1. aqueous cleavage of the Si-C bond of Si(OH)2-CH2 in the ring Si(OH)2CH2(SiH2CH2)2 (a cluster model of SiC or SiCO) by F⁻, 3 additional explicit H₂O, etchant at 1 mol L⁻¹, associative reaction path: ωB97M-V/C-PCM//B3LYP-D4 (remark: this method missed its lab check) Gibbs energy barrier at 25 °C (largest rise from the reactants or any minimum reached first) 136.4 kJ/mol, log10 of the Eyring rate per bond in s⁻¹ (25 °C, 1 mol/L of etchant) -11.1
2. aqueous cleavage of the Si-H bond of Si-H on the dimer of a nine-atom cage cut from Si(100) and capped with H (a cluster model of silicon) by HF2⁻, 3 additional explicit H₂O, etchant at 1 mol L⁻¹, associative reaction path: ωB97M-V/C-PCM//B3LYP-D4 (remark: this method missed its lab check) Gibbs energy barrier at 25 °C (largest rise from the reactants or any minimum reached first) 117.4 kJ/mol, log10 of the Eyring rate per bond in s⁻¹ (25 °C, 1 mol/L of etchant) -7.8
3. the aqueous cleavage of the Si-O bond of SiF3-OB(OH)2 (a cluster model of borosilicate glass) by HF, 3 further explicit waters, etchant at 1 mol/L, associative path: r²SCAN-D4/SMD//B3LYP-D4 (remark: this method missed its lab check) Gibbs energy barrier at 25 °C (largest rise from the reactants or any minimum reached first) 27.2 kJ/mol, log10 of the Eyring rate per bond in s⁻¹ (25 °C, 1 mol/L of etchant) 8.0
4. HCl-mediated splitting of the Ga–O bond in the Ga(OH)2(H2O)-OSi(OH)3 cluster model of gallium silicate in aqueous media, 3 extra explicit H2O, [preassociated etchant] = 1 M, via initial coordination of the entering group to the metal: LC-ωPBE-D3(BJ)/SMD//B3LYP-D4 (remark: this method missed its lab check; the metal has fewer neighbors than in many solids, so may react far more easily than its film; the metal may hold too few waters; ωB97M-V's barriers on metals are below measured ones; forms with a further bridge, which can be much lower, were left out) Gibbs energy barrier at 25 °C (largest rise from the reactants or any minimum reached first) 31.4 kJ/mol, log10 of the Eyring rate per bond in s⁻¹ (25 °C, 1 mol/L of preassociated etchant) 7.3